LAK on r²SCAN geometries predicts that an O atom (neighbours Zn at 1.94 Å (which has 5 O), Zn at 1.95 Å (4 O), In at 2.08 Å (4 O); 3.11 Å from the defect) at an O vacancy holding one H (charge 0; as H on metal; the missing O was bonded to 1 In, 1 Ga and 1 Zn; nearest metals Ga at 1.8 Å, In at 2.0 Å, Zn at 2.5 Å, Zn at 2.8 Å and Ga at 3.6 Å) in amorphous InGaZnO4 (remark: not checked against measurements; a learned potential made the glass; it may ionize in a larger cell; this form is never the stable one in HSE06) has an isotropic ¹⁷O hyperfine coupling of -66.0 MHz, a principal ¹⁷O hyperfine value (smallest in size) of -49.0 MHz, a principal ¹⁷O hyperfine value (middle in size) of -50.0 MHz and a principal ¹⁷O hyperfine value (largest in size) of -99.0 MHz.
r²SCAN+rVV10 predicts that the reaction 1/2 F2(g) → F(surface) on initially bare diamond(100), with symmetric dimers (2×1), after adsorbing 19.8 F per nm² (1.01 nm² cell) (remark: this method missed its lab check on metals; a rebuilt layer, which a real surface needn't reach; r2SCAN+rVV10's magnetism here may be an artefact; this coverage is unstable against its neighbours, or a lower structure was missed) has a mean reaction energy (from zero up to this coverage) of -3.18 eV and a mean reaction energy (from 15.8 per nm² up to this coverage) of -0.64 eV.
RPBE + Boltzmann transport gives Al₅W [P6₃22, #182] (remark: the same calculation in r2SCAN missed its lab check) a phonon-limited resistivity at 373 K (along a) of 14.1 μΩ cm, a phonon-limited resistivity at 373 K (along c) of 22.0 μΩ cm and a phonon-limited resistivity at 373 K (averaged over directions) of 16.0 μΩ cm.
r2SCAN meta-GGA gives chlorine substituting for oxygen in amorphous indium gallium zinc oxide (In:Ga:Zn = 1:1:4) (charge -1, as a chloride ion, with two electrons trapped near it, with Cl bonded to Zn at 2.44 Å, In at 2.69 Å, Zn at 2.78 Å) (remark: a learned potential made the glass) a highest harmonic wavenumber of the defect's atoms, with the host held of 213 cm-1 and a Bader charge of that Cl of -0.68 e.
r2SCAN meta-GGA predicts that Al on Ga's site in α-Ga2O3 [R-3c] (neutral) has a displacement of Al from the lattice site of 0.06 Å.
r2SCAN meta-GGA gives Mo on Ta's site in Ta3N5 [Cmcm] (on the 8f site with 6 N neighbours at a mean 2.09 Å) a distance from the Mo atom to its nearest neighbour, N (charge 0) of 1.81 Å, a displacement of the Mo atom from the lattice site (charge 0) of 0.10 Å, a distance from the Mo atom to its nearest neighbour, N (charge -1) of 1.98 Å and a displacement of the Mo atom from the lattice site (charge -1) of 0.09 Å.
B2GP-PLYP-D3(BJ)//ωB97X-D3(BJ) predicts that gaseous RhOF2⁺ (singlet, cation of: difluorooxorhodium) (remark: a ground state's spin is unsure) has an electronic energy of the triplet relative to the singlet of 0.84 eV and an electronic energy of the quintet relative to the singlet of 1.59 eV.
ωB97M-V/C-PCM//B3LYP-D4 predicts that the aqueous cleavage of the Si-H bond of Si(NH2)3-H (a cluster model of hydrogen-rich nitride or polysilazane) by OH⁻ (3 additional explicit H₂O, etchant at 1 mol L⁻¹, associative reaction path) (remark: this method missed its lab check) has a Gibbs energy of the product complex relative to the separated reactants (25 °C) of -74.6 kJ/mol.